crystal & space group & case & method & remark & E_vac − E_F [eV] \\
\hline
MoP₂(0 1 0) slab & Cmc2₁, No. 36 & 11.2 Å film & PBE & - & 4.91 \\
MgAl₂H₈ & - & Pb-for-Al substitution (Pb_Al) in a sheet, 1 in 8 & PBEsol & doubtful & 4.28 \\